First-principles data

- zirconium carbide [Fm-3m], K at the Zr position (K_Zr), element-rich limits at μ_i = μ_i(pure element) or where a vacancy formation energy reaches zero, other compounds neglected: RPBE on r2SCAN geometries (remark: not checked against measurements) solution energy (Zr-rich, K from bulk K) 8.55 eV, solution energy (C-rich, K from bulk K) 7.68 eV